| crystal | system | method | remark | A_iso(⁹⁹Tc) [MHz] | technetium-99 anisotropic hyperfine coupling b (A∥ = a + 2b) [MHz] |
|---|---|---|---|---|---|
| β-trisilicon tetranitride | Tc-for-Si substitution, charge +2, spin 1/2, about Cs symmetry, nucleus: Tc with 4 N at 1.82 to 1.85 Å, part of the defect and with the most spin | r²SCAN on HSE06 geometries | transition-metal guests' couplings missed their lab check; the orbital term is left out, and may be large | -244 | 96.9 |